Cd$_2$Cl$_3$P$_3$Zr$_2$ in C2/m by HSE06@PBE -> theoretical energy band gap 1.61 eV